Calculated properties

1. vacant O site near the boundary between non-crystalline HfO2 and non-crystalline InGaZn4O7, 1.8 Å into the amorphous HfO2 from interface 2, at a site bonded to 3 Hf: HSE06 (remark: one site in one model; shallow levels aren't counted; the defect moves or rebonds away from this site; a lower structure may be missing) stable charge q between the valence and conduction band edges of a-InGaZn4O7 2 e
2. Zn-site Al near the a-Al2O3/a-InGaZn4O7 interface, 2.3 Å into the amorphous InGaZn4O7 from interface 1: r²SCAN (remark: one site in one model; shallow levels aren't counted) stable charge q between the valence and conduction band edges of a-InGaZn4O7 1 e